DFT results

Compound, System, Method, Remark, "Ionisation potential shift relative to the clean slab (measured from the bulk valence band maximum, averaged over the two faces) [eV]"
a free-standing (010) film of 6 cation layers cut from polar orthorhombic (Pca21) ZrO2, "polar axis c, with 4 H2O taken up on each face per 27 Å² cell", r2SCAN+rVV10, not checked against measurements; the bare film is only metastable; some molecules are loosely bound and turn easily; sensitive to the arrangement of H, 0.18